Simulation summary

Within DFT-r2SCAN, the scandium-vacancy pair (Sc(Ga)–v(N)) in gallium mononitride (defect charge of +1) (remark: such values missed their lab check) is found to have an initial-state N 1s core-level shift ΔEB with respect to the perfect crystal for the atom at 2.5 Å from the defect centre of 0.09 eV, a ΔEB(N 1s) relative to the perfect crystal (initial state, mean of 2 atoms 2.6 Å from the defect centre) of 0.03 eV, an initial-state N 1s core-level shift ΔEB with respect to the perfect crystal for the atom at 2.9 Å from the defect centre of 0.76 eV, a ΔEB(N 1s) relative to the perfect crystal (initial state, mean of 4 atoms 3.3 Å from the defect centre) of 0.56 eV and a ΔEB(N 1s) relative to the perfect crystal (initial state, mean of 2 atoms 3.7 Å from the defect centre) of 0.52 eV.
Within DFT-r2SCAN, the titanium-zinc pair (Ti(Al)–Zn(Al)) in aluminium nitride (defect charge of 0) (remark: such values missed their lab check) is found to have an initial-state N 1s core-level shift ΔEB with respect to the perfect crystal for the atom at 1.2 Å from the defect centre of 0.41 eV, an initial-state N 1s core-level shift ΔEB with respect to the perfect crystal for the atom at 2.1 Å from the defect centre of 0.45 eV, a ΔEB(N 1s) relative to the perfect crystal (initial state, mean of 2 atoms 2.5 Å from the defect centre) of -0.43 eV, a ΔEB(N 1s) relative to the perfect crystal (initial state, mean of 2 atoms 3.1 Å from the defect centre) of 0.56 eV, an initial-state N 1s core-level shift ΔEB with respect to the perfect crystal for the atom at 3.4 Å from the defect centre of -0.38 eV and an initial-state N 1s core-level shift ΔEB with respect to the perfect crystal for the atom at 4.4 Å from the defect centre of 0.29 eV.